Computed values

When monoclinic Ta2NbCN2 [Pm, #6] is calculated with PBEsol, the mean atomic volume is 11.5 Å^3/atom.